DFT results

According to MACE-MPA-0 (machine-learned potential), the (11-20) surface of Ga2AsBi (R3m) (4.2 Å film) has a surface energy per unit area of 0.31 J/m2.